Simulation summary

Formula & Symmetry & System & Functional & Remark & Result \\
\hline
Sc2PdGa8 & P4/mmm & neutral Sc vacancy & DFT (r2SCAN) & - & vacancy-induced change in total magnetic moment 0.00 Bohr magnetons \\
Ga7BN8 & Cm, monoclinic & Zn substitutional on Ga & r²SCAN, against HSE06's band edges & - & donor depth below Ec 2.69 eV; ionization energy of the deepest defect level, measured from the nearer band edge 0.71 eV; depth of the impurity acceptor level above the top of the valence band 0.71 eV \\
LuY7Cr8Te8O48 & P-1 & (01-1) surface & r²SCAN+U & may be polar & surface energy σ 1.37 J/m2 \\
cubic zinc nitride & - & P interstitial defect & DFT (r2SCAN) & with one N atom pushed out of its site, may include the filling of a band & Eb of one added P atom -2.54 eV \\
Co6ScAs4 & P-6m2, hexagonal & - & DFT (r2SCAN) & - & atomic volume 12.9 Å³/atom \\
InHg2AgSe4 & Cm, monoclinic & - & the study of doping limits (r²SCAN+rVV10, against HSE06's band edges) & - & n-type Fermi-level limit below EC -0.44 eV; p-type doping limit relative to the valence band maximum 0.28 eV \\
Y2CaGe4O12 & Cmme, orthorhombic & - & DFT (r2SCAN) & - & magnetization M 0.00 μB per atom \\
delta′-strontium metasilicate & - & N interstitial defect & the study of a defect (r²SCAN, against HSE06's band edges) & - & defect formation energy at mid-gap under the most favorable growth conditions 5.00 eV; interstitial E_f at EF = Eg/2 (elemental chemical potential) 3.97 eV \\